PBE run on Ag3As (space group P6_3/mmc, no. 194), neutral As vacancy defect, 24 atoms per supercell finished: near-Fermi-level density of states (DOS, window half-width ≈ 0.4 eV) = 0.334 states/eV per atom